| crystal | space group | theory | volume-specific absorption cross-section σ_abs/V of a small sphere in H₂O (400–700 nm) [μm²/μm³] | volume-specific absorption cross-section σ_abs/V of a small sphere in H₂O (700–1350 nm) [μm²/μm³] |
|---|---|---|---|---|
| Au1 Cu4 | C2/m | DFT-r2SCAN | 28 | 1.6 |
| Cu2 Pt5 Si1 | Pbam | DFT-r2SCAN | 17 | 4.0 |
| Al1 Si3 Y4 | Pmm2 | DFT-r2SCAN | 14 | 7.8 |
| As1 Cu1 Hf2 | P2_1/m | DFT-r2SCAN | 13 | 7.9 |
| Ba1 Br5 Pd1 | C2/c | r²SCAN+rVV10 | 18 | 14 |
| Ca5Al2 | Ibam | DFT-r2SCAN | 29 | 5.6 |
| Ag3 Ga4 In1 Sr2 | P-4m2 | DFT-r2SCAN | 25 | 4.9 |
| Ba2 In1 Pt2 Sn3 | Cm | DFT-r2SCAN | 18 | 8.7 |